monoclinic Mo3TaSe8 (Cm, No. 8), 2D sheet, 1L nanosheet by r2SCAN+D3(BJ) => density of states N(E) averaged over approximately EF ± 0.2 eV 0.372 states/eV per atom
hexagonal Pb2W (P6222, No. 180) by PBE => density of states N(E) averaged over approximately EF ± 0.2 eV 0.598 states/eV per atom